DFT results

atomic I adsorbed on Al/Sc-terminated Al3Sc(111) precovered with 13.8 Al per nm², 1.16 nm² of surface per periodic cell by RPBE//rev-vdW-DF2 (remark: the same calculation in rev-vdW-DF2 missed its lab check on clean surfaces) → adsorption energy, with more negative values meaning stronger binding -2.20 eV, change in adsorption energy relative to the clean surface (positive = weaker binding) 0.31 eV
MoCl5 on Mo(110) with 5.3 preadsorbed NH per nm², 1.12 nm² of surface per periodic cell by optB88-vdW//rev-vdW-DF2 (remark: the same calculation in rev-vdW-DF2 missed its lab check on clean surfaces; the layer rearranges into a higher form than its reference, and a lower one may exist; an adsorbed state may be short-lived; it may split as it lands) → adsorption energy, with more negative values meaning stronger binding -5.87 eV, change in adsorption energy relative to the clean surface (positive = weaker binding) 0.31 eV
acetone adsorbed on bare Ge(100), with buckled dimers (p(2×2)), associative (non-dissociative) adsorption at 0.78 nm⁻² by HSE06-D3//r²SCAN+rVV10 (remark: the same calculation in r2SCAN+rVV10 missed its lab check) → E_ad (negative values indicate attraction to the surface) -0.97 eV
indium acetylacetonate In(acac)3 on hydroxylated α-Al2O3(0001) with 15.3 bridging OH per nm², associative (non-dissociative) adsorption at 0.73 nm⁻² by rev-vdW-DF2//r²SCAN+rVV10 (remark: not checked against measurements) → E_ad (negative values indicate attraction to the surface) -1.63 eV
H2O on Cl-functionalized α-cristobalite SiO2(101) (4.9 Cl per nm²), associative (non-dissociative) adsorption at 0.61 nm⁻² by RPA@PBEsol//r²SCAN+rVV10 (remark: not checked against measurements) → E_ad (negative values indicate attraction to the surface) -0.17 eV
(2,4-dimethylpentadienyl)(ethylcyclopentadienyl)ruthenium adsorbed on 4H-SiC(0001), with one OH on each top Si atom, associative (non-dissociative) adsorption at 1.02 nm⁻² by RPBE-D3//r²SCAN+rVV10 (remark: not checked against measurements; an idealized termination) → E_ad (negative values indicate attraction to the surface) -0.71 eV
Ti(OMe)4 adsorbed on Si(100)-(2×1), with one Cl on each dimer atom, coverage 0.85 per nm², intact by ωB97M-V//r²SCAN+rVV10 (remark: not checked against measurements; counts from the monomer, though the vapour can be largely dimers; at best metastable, as a reacted form is lower in r2SCAN+rVV10) → E_ad (negative values indicate attraction to the surface) -0.55 eV
iPrOH adsorbed on bare NiSi(010), in the setting Pnma, whose b is the shortest axis, associative (non-dissociative) adsorption at 0.89 nm⁻² by vdW-DF2 (remark: not checked against measurements; the thin slab distorts; the surface is metastable, as it has a lower form) → E_ad (negative values indicate attraction to the surface) -0.69 eV
SiH4 adsorbed on amorphous Si3N4 with 4.3 NH2 and 4.3 NH per nm², coverage 0.86 per nm², intact by CCSD(T)-corrected RPA+rSE//r²SCAN+rVV10 (remark: not checked against measurements; one small patch, and a learned potential made the glass; the surface is metastable, as it has a lower form) → E_ad (negative values indicate attraction to the surface) -0.32 eV
cyclo-CH2CH2CH2CH2CH2 adsorbed on Rh(111) by rev-vdW-DF2 (remark: this method missed its lab check) → adsorption energy, with more negative values meaning stronger binding -0.64 eV, formation energy relative to CH4(g) and H2(g) 2.82 eV
clean Si-Co-Si trilayer-terminated CoSi2(111) with adsorbed W(CO)6, associative (non-dissociative) adsorption at 0.91 nm⁻² by r²SCAN+rVV10 (remark: not checked against measurements; partly dissociated, with a bond stretched by over 18%; at best metastable, as a reacted form is lower in r2SCAN+rVV10) → E_ad (negative values indicate attraction to the surface) -0.95 eV
Hf(OtBu)4 adsorbed on Ru(0001), with a quarter layer of O in hcp hollows (2×2), associative (non-dissociative) adsorption at 0.57 nm⁻² by vdW-DF2 (remark: not checked against measurements; a bond of the surface opens) → E_ad (negative values indicate attraction to the surface) -0.65 eV
HCl adsorbed on the amorphous HfO2 surface carrying 6.7 OH per square nanometre, associative (non-dissociative) adsorption at 0.84 nm⁻² by rev-vdW-DF2//r²SCAN+rVV10 (remark: not checked against measurements; one small patch, and a learned potential made the glass; at best metastable, as a reacted form is lower in r2SCAN+rVV10) → E_ad (negative values indicate attraction to the surface) -0.53 eV
SH on the bare copper (111) surface, associative (non-dissociative) adsorption at 1.14 nm⁻² by r²SCAN+rVV10 (remark: this method missed its lab check) → E_ad (negative values indicate attraction to the surface) -2.91 eV
AlCl3 adsorbate on RuAl(100), Al-terminated by RPBE//rev-vdW-DF2 (remark: the same calculation in rev-vdW-DF2 missed its lab check) → adsorption energy, with more negative values meaning stronger binding -1.67 eV, ΔE_f (vs. Al(s), HCl(g), H2(g)) -4.56 eV
WF6 on the TiN(111) surface with a full monolayer of O substituting for the next N layer, associative (non-dissociative) adsorption at 1.08 nm⁻² by r²SCAN+rVV10 (remark: not checked against measurements; an idealized termination) → E_ad (negative values indicate attraction to the surface) -0.34 eV
NiCp(NO) adsorbed on Si-terminated NiSi2(111) by rev-vdW-DF2 (remark: this method missed its lab check) → adsorption energy, with more negative values meaning stronger binding -1.54 eV, formation energy relative to Ni(s), CH4(g), NH3(g), H2O(g) and H2(g) 7.65 eV
ZnMe2 adsorbed on bare anatase TiO2(101), associative (non-dissociative) adsorption at 0.86 nm⁻² by HSE06-D3//r²SCAN+rVV10 (remark: not checked against measurements) → E_ad (negative values indicate attraction to the surface) -0.86 eV
AlClI2 adsorbed on Al-terminated Al3Ti(110) by optB88-vdW//rev-vdW-DF2 (remark: the same calculation in rev-vdW-DF2 missed its lab check; some starts fell apart, so it may be short-lived) → adsorption energy, with more negative values meaning stronger binding -2.28 eV, formation energy relative to Al(s), HCl(g), HI(g) and H2(g) -5.34 eV
CF4 adsorbed on the amorphous InGaZnO4 surface carrying 6.9 OH per square nanometre, associative (non-dissociative) adsorption at 0.86 nm⁻² by r²SCAN+rVV10 (remark: not checked against measurements; one small patch, and a learned potential made the glass; the surface is metastable, as it has a lower form) → E_ad (negative values indicate attraction to the surface) -0.35 eV
H2 adsorbed on fluorinated β-Ga2O3(010), with 2.9 terminal F and 8.7 bridging F per nm², coverage 0.73 per nm², intact by HSE06-D3//r²SCAN+rVV10 (remark: not checked against measurements; the surface is metastable, as it has a lower form) → E_ad (negative values indicate attraction to the surface) -0.24 eV
MoOCl4 on a (2×1)-O overlayer at threefold hollows on W(110), θ_O = 1/2 ML, associative (non-dissociative) adsorption at 0.88 nm⁻² by r²SCAN+rVV10 (remark: not checked against measurements; partly dissociated, with a bond stretched by over 18%; at best metastable, as a reacted form is lower in r2SCAN+rVV10; a bond of the surface opens) → E_ad (negative values indicate attraction to the surface) -2.93 eV
HfCl4 adsorbed on fluorinated monoclinic ZrO2(001) with 7.5 bridging F per nm², associative (non-dissociative) adsorption at 0.93 nm⁻² by RPBE-D3//r²SCAN+rVV10 (remark: not checked against measurements) → E_ad (negative values indicate attraction to the surface) -1.60 eV
IrO3_ads on iridium (111) by RPBE//rev-vdW-DF2 (remark: the same calculation in rev-vdW-DF2 missed its lab check) → adsorption energy, with more negative values meaning stronger binding -1.93 eV, ΔE_f (vs. Ir(s), H2O(g), H2(g)) 4.04 eV